Simulation summary

Crystal & System & Functional & Remark & Arithmetic mean of the ²H C_Q magnitudes at 7 sites [MHz] & ²H quadrupole coupling e²qQ/h (C_Q), smallest magnitude among 7 sites [MHz] & Largest ²H NMR quadrupolar coupling magnitude C_Q in a set of 7 sites [MHz] & 1σ spread in the magnitude of C_Q(²H) across 7 sites [MHz] \\
\hline
amorphous InGaZnO4 (cooled at 3 K/ps) & H on metal at an O vacancy holding two H (charge +2) & LAK on r2SCAN geometries & such values missed their lab check, which had only other elements; a learned potential made the glass; some sites include a lasting rearrangement of the glass & 0.065 & 0.052 & 0.081 & 0.012 \\